First-principles data

Q: What does G0W0@ωB97X-D3(BJ)//ωB97X-D3(BJ) give for gaseous Al(iPr) (name: isopropylaluminium) (remark: not checked against measurements)?
A: The binding energy of occupied level 2 (counted from the highest, with levels of like energy grouped) is 11.1 eV, the binding energy of occupied level 3 (counted from the highest, with levels of like energy grouped) is 12.1 eV, the binding energy of occupied level 4 (counted from the highest, with levels of like energy grouped) is 12.1 eV, the binding energy of occupied level 5 (counted from the highest, with levels of like energy grouped) is 13.7 eV, the binding energy of occupied level 6 (counted from the highest, with levels of like energy grouped) is 14.1 eV and the binding energy of occupied level 7 (counted from the highest, with levels of like energy grouped) is 15.1 eV.

Task: estimate the G0W0@ωB97X-D3(BJ)//ωB97X-D3(BJ) result for gaseous BiOF (name: fluorooxobismuth) (remark: not checked against measurements).
Answer: binding energy of occupied level 2 (counted from the highest, with levels of like energy grouped) 10.9 eV, binding energy of occupied level 3 (counted from the highest, with levels of like energy grouped) 11.3 eV, binding energy of occupied level 4 (counted from the highest, with levels of like energy grouped) 14.0 eV, binding energy of occupied level 5 (counted from the highest, with levels of like energy grouped) 14.2 eV, binding energy of occupied level 6 (counted from the highest, with levels of like energy grouped) 19.0 eV and binding energy of occupied level 7 (counted from the highest, with levels of like energy grouped) 27.6 eV

Q: What does G0W0@ωB97X-D3(BJ)//ωB97X-D3(BJ) give for gaseous InCl(AsH3) (name: (arsine)chloroindium) (remark: not checked against measurements)?
A: The binding energy of occupied level 2 (counted from the highest, with levels of like energy grouped) is 10.2 eV, the binding energy of occupied level 3 (counted from the highest, with levels of like energy grouped) is 10.6 eV, the binding energy of occupied level 4 (counted from the highest, with levels of like energy grouped) is 10.9 eV, the binding energy of occupied level 5 (counted from the highest, with levels of like energy grouped) is 13.0 eV, the binding energy of occupied level 6 (counted from the highest, with levels of like energy grouped) is 13.4 eV and the binding energy of occupied level 7 (counted from the highest, with levels of like energy grouped) is 13.4 eV.

Task: estimate the G0W0@ωB97X-D3(BJ)//ωB97X-D3(BJ) result for gaseous InMeCl2 (name: dichloro(methyl)indium) (remark: not checked against measurements).
Answer: binding energy of occupied level 2 (counted from the highest, with levels of like energy grouped) 11.4 eV, binding energy of occupied level 3 (counted from the highest, with levels of like energy grouped) 11.8 eV, binding energy of occupied level 4 (counted from the highest, with levels of like energy grouped) 12.2 eV, binding energy of occupied level 5 (counted from the highest, with levels of like energy grouped) 12.3 eV, binding energy of occupied level 6 (counted from the highest, with levels of like energy grouped) 14.7 eV and binding energy of occupied level 7 (counted from the highest, with levels of like energy grouped) 15.0 eV

Q: What does G0W0@ωB97X-D3(BJ)//ωB97X-D3(BJ) give for gaseous SnCl2(PMe3) (name: dichloro(trimethylphosphine)tin) (remark: not checked against measurements)?
A: The binding energy of occupied level 2 (counted from the highest, with levels of like energy grouped) is 10.0 eV, the binding energy of occupied level 3 (counted from the highest, with levels of like energy grouped) is 10.4 eV, the binding energy of occupied level 4 (counted from the highest, with levels of like energy grouped) is 10.7 eV, the binding energy of occupied level 5 (counted from the highest, with levels of like energy grouped) is 11.1 eV, the binding energy of occupied level 6 (counted from the highest, with levels of like energy grouped) is 11.4 eV and the binding energy of occupied level 7 (counted from the highest, with levels of like energy grouped) is 11.7 eV.

Q: What does G0W0@ωB97X-D3(BJ)//ωB97X-D3(BJ) give for gaseous SbMe2(iPr) (name: isopropyldimethylantimony) (remark: not checked against measurements)?
A: The binding energy of occupied level 2 (counted from the highest, with levels of like energy grouped) is 9.8 eV, the binding energy of occupied level 3 (counted from the highest, with levels of like energy grouped) is 10.5 eV, the binding energy of occupied level 4 (counted from the highest, with levels of like energy grouped) is 12.2 eV, the binding energy of occupied level 5 (counted from the highest, with levels of like energy grouped) is 13.7 eV, the binding energy of occupied level 6 (counted from the highest, with levels of like energy grouped) is 14.0 eV and the binding energy of occupied level 7 (counted from the highest, with levels of like energy grouped) is 14.3 eV.

Q: What does G0W0@ωB97X-D3(BJ)//ωB97X-D3(BJ) give for gaseous Al(CH2Ph)Cl2 (name: (benzyl)dichloroaluminium) (remark: not checked against measurements)?
A: The binding energy of occupied level 2 (counted from the highest, with levels of like energy grouped) is 9.4 eV, the binding energy of occupied level 3 (counted from the highest, with levels of like energy grouped) is 11.4 eV, the binding energy of occupied level 4 (counted from the highest, with levels of like energy grouped) is 11.8 eV, the binding energy of occupied level 5 (counted from the highest, with levels of like energy grouped) is 12.0 eV, the binding energy of occupied level 6 (counted from the highest, with levels of like energy grouped) is 12.4 eV and the binding energy of occupied level 7 (counted from the highest, with levels of like energy grouped) is 12.4 eV.

Task: estimate the G0W0@ωB97X-D3(BJ)//ωB97X-D3(BJ) result for gaseous Al(O)H (name: hydridooxoaluminium) (remark: not checked against measurements).
Answer: binding energy of occupied level 2 (counted from the highest, with levels of like energy grouped) 11.1 eV, binding energy of occupied level 3 (counted from the highest, with levels of like energy grouped) 15.0 eV and binding energy of occupied level 4 (counted from the highest, with levels of like energy grouped) 26.4 eV

Q: What does G0W0@ωB97X-D3(BJ)//ωB97X-D3(BJ) give for gaseous Sb(SMe)3 (name: tris(methanethiolato)antimony) (remark: not checked against measurements)?
A: The binding energy of occupied level 2 (counted from the highest, with levels of like energy grouped) is 9.0 eV, the binding energy of occupied level 3 (counted from the highest, with levels of like energy grouped) is 9.8 eV, the binding energy of occupied level 4 (counted from the highest, with levels of like energy grouped) is 10.8 eV, the binding energy of occupied level 5 (counted from the highest, with levels of like energy grouped) is 12.3 eV, the binding energy of occupied level 6 (counted from the highest, with levels of like energy grouped) is 12.3 eV and the binding energy of occupied level 7 (counted from the highest, with levels of like energy grouped) is 13.3 eV.

Task: estimate the G0W0@ωB97X-D3(BJ)//ωB97X-D3(BJ) result for gaseous AlMe3(CO) (name: carbonyltrimethylaluminium) (remark: not checked against measurements).
Answer: binding energy of occupied level 2 (counted from the highest, with levels of like energy grouped) 12.1 eV, binding energy of occupied level 3 (counted from the highest, with levels of like energy grouped) 13.3 eV, binding energy of occupied level 4 (counted from the highest, with levels of like energy grouped) 13.6 eV, binding energy of occupied level 5 (counted from the highest, with levels of like energy grouped) 16.5 eV, binding energy of occupied level 6 (counted from the highest, with levels of like energy grouped) 17.9 eV and binding energy of occupied level 7 (counted from the highest, with levels of like energy grouped) 20.8 eV

Task: estimate the G0W0@ωB97X-D3(BJ)//ωB97X-D3(BJ) result for gaseous PbF2 (name: lead difluoride) (remark: not checked against measurements).
Answer: binding energy of occupied level 2 (counted from the highest, with levels of like energy grouped) 13.0 eV, binding energy of occupied level 3 (counted from the highest, with levels of like energy grouped) 13.5 eV, binding energy of occupied level 4 (counted from the highest, with levels of like energy grouped) 13.9 eV, binding energy of occupied level 5 (counted from the highest, with levels of like energy grouped) 17.5 eV and binding energy of occupied level 6 (counted from the highest, with levels of like energy grouped) 34.1 eV

Task: estimate the G0W0@ωB97X-D3(BJ)//ωB97X-D3(BJ) result for gaseous GaH3(py) (name: trihydrido(pyridine)gallium) (remark: not checked against measurements).
Answer: binding energy of occupied level 2 (counted from the highest, with levels of like energy grouped) 9.9 eV, binding energy of occupied level 3 (counted from the highest, with levels of like energy grouped) 10.6 eV, binding energy of occupied level 4 (counted from the highest, with levels of like energy grouped) 11.4 eV, binding energy of occupied level 5 (counted from the highest, with levels of like energy grouped) 11.6 eV, binding energy of occupied level 6 (counted from the highest, with levels of like energy grouped) 14.0 eV and binding energy of occupied level 7 (counted from the highest, with levels of like energy grouped) 14.0 eV